[DFT-r2SCAN] tetragonal MgPbTeO6 (P42nm): crystal density = 7.00 g/cm^3, cohesive energy per atom = 4.17 eV atom⁻¹
[DFT-r2SCAN] orthorhombic Pd2IrSb2Te (Pnma): crystal density = 10.37 g/cm^3, cohesive energy per atom = 4.11 eV atom⁻¹, N(E_F) = 0.328 per eV per atom
[DFT-r2SCAN] ScHfN2 (P-3m1): crystal density = 8.76 g/cm^3, E_hull (compound itself excluded from the hull) = 353 meV atom⁻¹, cohesive energy per atom = 6.75 eV atom⁻¹, N(E_F) = 0.23 per eV per atom
[DFT-r2SCAN] rhombohedral TaScPbBaO6 (R3m): crystal density = 7.98 g/cm^3, cohesive energy per atom = 6.41 eV atom⁻¹
[DFT-r2SCAN] monoclinic AlYCaGeO6 (Pc): crystal density = 5.25 g/cm^3, cohesive energy per atom = 6.13 eV atom⁻¹
[r2SCAN+rVV10] trigonal InPt2K2 (P-3m1): crystal density = 7.33 g/cm^3, cohesive energy per atom = 3.60 eV atom⁻¹, N(E_F) = 0.34 per eV per atom
[DFT-r2SCAN] tetragonal Rh4BaSi3 (P4/mmm): crystal density = 7.25 g/cm^3, E_hull (compound itself excluded from the hull) = 24 meV atom⁻¹, cohesive energy per atom = 5.58 eV atom⁻¹, N(E_F) = 0.30 per eV per atom
[DFT-r2SCAN] Pd3Te (I-4): crystal density = 10.66 g/cm^3, E_hull (compound itself excluded from the hull) = 35 meV atom⁻¹, cohesive energy per atom = 3.88 eV atom⁻¹, N(E_F) = 0.35 per eV per atom
[DFT-r2SCAN] rhombohedral Al3Pt4Ge4 (R-3m): crystal density = 10.23 g/cm^3, E_hull (compound itself excluded from the hull) = 58 meV atom⁻¹, cohesive energy per atom = 5.09 eV atom⁻¹, N(E_F) = 0.20 per eV per atom
[r2SCAN+rVV10] cubic AlNd3Br3 (Pm-3m): crystal density = 5.39 g/cm^3, E_hull (compound itself excluded from the hull) = -8 meV atom⁻¹, N(E_F) = 0.17 per eV per atom
[r2SCAN+rVV10] triclinic AlIn3Cu4Se8 (P1): crystal density = 5.56 g/cm^3, E_hull (compound itself excluded from the hull) = 3 meV atom⁻¹, cohesive energy per atom = 3.70 eV atom⁻¹
[DFT-r2SCAN] Nb2AlSiAs2 (P-4m2): crystal density = 6.45 g/cm^3, E_hull (compound itself excluded from the hull) = 130 meV atom⁻¹, cohesive energy per atom = 5.04 eV atom⁻¹, N(E_F) = 0.36 per eV per atom
[DFT-r2SCAN] tetragonal LaB3N (I4/mmm): crystal density = 5.16 g/cm^3, E_hull (compound itself excluded from the hull) = 81 meV atom⁻¹, cohesive energy per atom = 6.37 eV atom⁻¹, N(E_F) = 0.10 per eV per atom
[r2SCAN+rVV10] TbLuBr3 (Pbam): crystal density = 5.69 g/cm^3, E_hull (compound itself excluded from the hull) = 34 meV atom⁻¹
[DFT-r2SCAN] rhombohedral Ta6Ba7O21 (R-3m): crystal density = 8.21 g/cm^3, E_hull (compound itself excluded from the hull) = 10 meV atom⁻¹, cohesive energy per atom = 6.84 eV atom⁻¹, N(E_F) = 0.11 per eV per atom
[r2SCAN+rVV10] tetragonal InZnHgLiS4 (I-4): crystal density = 4.80 g/cm^3, cohesive energy per atom = 3.23 eV atom⁻¹
[DFT-r2SCAN] cubic yttrium monoaluminate (Ia-3): crystal density = 4.67 g/cm^3, E_hull (compound itself excluded from the hull) = 49 meV atom⁻¹, cohesive energy per atom = 6.84 eV atom⁻¹ [experimental value: YAlO3 (orthorhombic perovskite, Pnma): density 5.35 g/cm³]
[DFT-r2SCAN] trigonal GaNi6Ge2Sb (P3m1): crystal density = 8.59 g/cm^3, E_hull (compound itself excluded from the hull) = 31 meV atom⁻¹, cohesive energy per atom = 4.37 eV atom⁻¹, N(E_F) = 0.45 per eV per atom
[DFT-r2SCAN] orthorhombic Al2CoY (Cmcm): crystal density = 4.75 g/cm^3, E_hull (compound itself excluded from the hull) = 15 meV atom⁻¹, cohesive energy per atom = 4.50 eV atom⁻¹, N(E_F) = 0.73 per eV per atom
[r2SCAN+rVV10] orthorhombic Ge2ClF3 (P212121): crystal density = 3.57 g/cm^3, cohesive energy per atom = 3.90 eV atom⁻¹
[DFT-r2SCAN] rhombohedral bismuth orthoborate (R-3): crystal density = 4.76 g/cm^3, E_hull (compound itself excluded from the hull) = 151 meV atom⁻¹, cohesive energy per atom = 5.23 eV atom⁻¹
[r2SCAN+rVV10] monoclinic Pb2TeO5 (C2/c): crystal density = 8.87 g/cm^3, E_hull (compound itself excluded from the hull) = -31 meV atom⁻¹, cohesive energy per atom = 4.19 eV atom⁻¹ [experimental value: density 8.806 g/cm³ (ottoite, calculated from X-ray cell)]
[r2SCAN+rVV10] KSrCaYTe4 (R3m): crystal density = 4.50 g/cm^3, E_hull (compound itself excluded from the hull) = 82 meV atom⁻¹, cohesive energy per atom = 4.16 eV atom⁻¹
[DFT-r2SCAN] hexagonal PtTm (P63/mmc): crystal density = 13.53 g/cm^3, E_hull (compound itself excluded from the hull) = 45 meV atom⁻¹, N(E_F) = 0.36 per eV per atom